First-principles data

monoclinic gold aluminum tin selenide (AuAlSnSe4) (space group C2, monoclinic), C2-ordered
functional: HSE06
median optical transition energy: 4.091 eV

ScAl4N5 (space group Immm)
functional: M11
median optical transition energy: 16.27 eV